First-principles data

With r²SCAN, we obtain for the (113) surface plane of ZrPt<sub>5</sub>Si (zirconium platinum silicide) (#123) a surface energy per unit area of 1.90 J m⁻².
With RPBE, we obtain for As1 Cu3 Te4(102) (#121) (remark: on (102), next to Cu and Te, at a higher saddle than the lowest, with the bond at 1.70 Å) an O<sub>2</sub> dissociation TS energy (RPBE) of 0.80 eV.
With r²SCAN, we obtain for the Pd-Pt-In compound PdPtIn<sub>2</sub> (#225) (remark: with spin-orbit coupling) an energy above the lowest-energy combination of other phases of 65 meV atom⁻¹.
With r²SCAN, we obtain for the (010) surface plane of NiIrP<sub>6</sub> (nickel iridium phosphide) (#12) a surface energy per unit area of 1.05 J m⁻².
With r²SCAN, we obtain for the Ta-Pd-Cu compound TaPd<sub>8</sub>Cu<sub>6</sub> (#162) a calculated electronic band gap of 0.00 eV.
With r²SCAN, we obtain for FePtSi (iron platinum silicide) (#62) an enthalpy of formation of -0.42 eV atom⁻¹.
Calculations on Nb<sub>12</sub>NiSi<sub>5</sub> (niobium nickel silicide) (#97) with r²SCAN yield a net magnetization of 0.00 μB/atom.
With r²SCAN, we obtain for NaLaTi<sub>2</sub>O<sub>6</sub> (sodium lanthanum titanium oxide) (#146) a volume per atom of 11.6 Å^3/atom.